Simulation summary

Q: What does r2SCAN with HSE06 band edges give for N on O's site in bixbyite In2O3 (space group Ia-3) (in the growth that favours it most, with chemical potentials relative to the elements of -1.03 eV for N and -3.07 eV for O) (remark: not checked against measurements)?
A: The defect formation energy of the +3 charge state for E_F at the valence band edge is -0.96 eV, the defect formation energy of the +2 charge state for E_F at the valence band edge is 0.16 eV, the defect formation energy of the 0 charge state for E_F at the valence band edge is 2.88 eV and the defect formation energy of the -1 charge state for E_F at the valence band edge is 4.92 eV.

Q: What does r2SCAN-D4//ωB97X-D3(BJ) give for SiF4 + HI → SiF3I + HF (gas-phase protonolysis)?
A: The ΔH of reaction at 298 K is 83.6 kJ/mol.

Task: estimate the HSE06 on r2SCAN geometries result for a Zn atom (neighbours O at 1.87, 1.90 and 1.96 Å; nearest metal In at 2.80 Å; 2.21 Å from the defect) at an O vacancy holding one H (charge 0; as H on metal; the missing O was bonded to 2 Ga and 1 Zn; nearest metals In at 1.9 Å, Zn at 2.2 Å, Ga at 2.7 Å, In at 3.0 Å and Ga at 3.1 Å) in amorphous oxide with a metal composition of In:Ga:Zn = 1:1:2 (remark: a learned potential made the glass; it may ionize in a larger cell; this form is never the stable one in HSE06).
Answer: integrated s spin density within the atom's PAW sphere 0.013 electrons, atomic p spin population (PAW sphere) 0.018 electrons and n_d↑ − n_d↓ in the atom's PAW sphere 0.012 electrons

Q: What does r2SCAN+rVV10 give for a 6-atom Ag cluster on the bare, p(2×2)-reconstructed Si(100) surface with buckled dimers (lowest-energy isomer identified, without surface reaction) (remark: this method missed its lab check; may include a change of the surface itself)?
A: The average adatom–adatom binding energy per atom of the cluster, isolated-adatom reference (positive = attractive) is 0.21 eV and the single-atom removal energy, referenced to an isolated adatom on the surface is 0.35 eV.